First-principles data

brookite titanium dioxide in Pbca, -1.5% strain applied along the [010] axis by B3LYP -> calculated electronic band gap 4.12 eV; vs lab value: unstrained TiO2 (brookite, Pbca): band gap = 3.0 eV